First-principles data

Compound & Symmetry & Case & Theory & Remark & Result \\
\hline
NbWSSe$_3$ & P3m1 & at 4 GPa & r²SCAN+rVV10 & - & density of states within about 0.2 eV of the Fermi level 0.442 states/eV per atom \\
SrS$_2$ & Immm & - & PBEsol & - & elastic Debye temperature 224.6 K \\
L12 PtNi3 & Pm-3m & +1% biaxial strain in the (001) plane & PET-OMat-S (machine-learned potential) & without LO-TO splitting & highest zone-center phonon frequency 252 cm-1 \\
Ca$_3$SnPb$_2$Se$_6$ & C2/m & - & PET-MAD-S 1.6 (machine-learned potential) & - & transverse speed of sound in a polycrystal 2.290 km/s; elastic Debye temperature 250.6 K \\